Calculated properties

Crystal	Case	Theory	Remark	Result
methylated amorphous SiO2 (a model of SiOCH), with 2.8 Si-CH3 and 1.4 OH per nm²	reaction [C2H3O2]* + CoCp2 → C5H5* + [C2H3O2]Co(C5H5) (CoCp2 = bis(cyclopentadienyl)cobalt) at a full inhibitor layer of acetic acid (bound by AcOH + OH* → C2H3O2* + H2O; 0.7 per nm²), 1.45 nm² cell, gas at 10 Pa	transition-state theory on HSE06-D3(BJ)//r2SCAN+rVV10	not checked against measurements; a higher saddle may lie on the way; from a constrained structure, not a true saddle; its electronic state is in doubt; one patch of a glass that a learned potential made; the by-product is still bonded; the slab may have a lower form; with estimated vibrations	log10 of the site-normalized net reaction rate in s⁻¹ at 150 °C, with competing channels neglected -19.9; log10 of the site-normalized net reaction rate in s⁻¹ at 250 °C, with competing channels neglected -16.1; log10 of the site-normalized net reaction rate in s⁻¹ at 350 °C, with competing channels neglected -13.5
amorphous Si3N4 with 4.3×10¹⁴ cm⁻² NH2 and 4.3×10¹⁴ cm⁻² NH	reaction [C4H10O3Si]H* + Hf(NMe2)4 → [C4H10O3Si]Hf(NMe2)3* + HNMe2 (Hf(NMe2)4 = tetrakis(dimethylamido)hafnium) at a full inhibitor layer of butyltrihydroxysilane (bound by Si(nBu)(OH)3 + NH2* → SiC4H11O3* + NH3; 3.4 per nm²), less one molecule per cell,, 1.16 nm² supercell, gas pressure 10 Pa	transition-state theory on HSE06-D3(BJ)//r2SCAN+rVV10	not checked against measurements; an unconfirmed saddle; its edge-sharing tetrahedra may be unusually reactive; one patch of a glass that a learned potential made; the reference layer relaxed to a lower form; the separated products may be too high; the slab has a lower form; with estimated vibrations	log10 of the site-normalized net reaction rate in s⁻¹ at 150 °C, with competing channels neglected 4.1; log10 of the site-normalized net reaction rate in s⁻¹ at 250 °C, with competing channels neglected 3.9; log10 of the site-normalized net reaction rate in s⁻¹ at 350 °C, with competing channels neglected 2.8
amorphous HfO2 with 6.7 OH/nm²	reaction C6H5S* + H2O → PhSH + OH* at a full inhibitor layer of benzenethiol (bound by PhSH + OH* → C6H5S* + H2O; 4.2 per nm²), 1.19 nm² supercell, gas pressure 10 Pa	transition-state theory on ωB97M-V//r2SCAN+rVV10	r2SCAN+rVV10 missed its lab check on layers' densities and losses; a higher saddle may lie on the way; an unconfirmed saddle; one patch of a glass that a learned potential made; the loss may only thin the layer; the top comes before the co-reactant splits; with estimated vibrations	log10 of the site-normalized net reaction rate in s⁻¹ at 150 °C, with competing channels neglected -2.0; log10 of the site-normalized net reaction rate in s⁻¹ at 250 °C, with competing channels neglected -0.4; log10 of the site-normalized net reaction rate in s⁻¹ at 350 °C, with competing channels neglected 0.2; log10 of the site-normalized net reaction rate in s⁻¹ at 450 °C, with competing channels neglected 0.7
Ru(0001) (clean surface)	reaction [S]* + HfCp(NMe2)3 → NMe2* + [S]Hf(C5H5)(NMe2)2* (HfCp(NMe2)3 = (cyclopentadienyl)tris(dimethylamido)hafnium) at a full inhibitor layer of benzenethiol (bound by PhSH → C6H5* + S* + ½ H2; 1.9 per nm²), 1.57 nm² supercell, gas pressure 10 Pa	transition-state theory on optB88-vdW//r2SCAN+rVV10	not checked against measurements; from a constrained structure, not a true saddle; the product can fall back, so it assumes a further step that takes 1 s; with estimated vibrations	log10 of the site-normalized net reaction rate in s⁻¹ at 150 °C, with competing channels neglected -13.9; log10 of the site-normalized net reaction rate in s⁻¹ at 250 °C, with competing channels neglected -14.6; log10 of the site-normalized net reaction rate in s⁻¹ at 350 °C, with competing channels neglected -15.5